DFT results

PBEsol predicts that tetragonal P<sub>2</sub>ScTi<sub>2</sub>Zr in I4mm has a ΔE<sub>f</sub> of -1.25 eV atom⁻¹.

PBEsol predicts that monoclinic InK<sub>2</sub>O<sub>4</sub>Sc in P2/m has a lowest q = 0 optical phonon frequency ν<sub>opt</sub> (minus sign if imaginary) of 111.2 cm^-1, an average high-frequency dielectric constant of 3.940 and a polarization-averaged long-wavelength refractive index of 1.985.

r²SCAN+D3(BJ) gives Zr3TiNb2N6 in C2/m an atomic volume of 11.1 Å3/atom.

r²SCAN+SOC predicts that tetragonal Nb<sub>2</sub>Pt in I4/mcm (at 9 gigapascals) has a theoretical bandgap of 0.00 eV. In the lab, Nb2Pt (P42/mnm) at ambient pressure shows a band gap of 0 eV (a metal, no gap).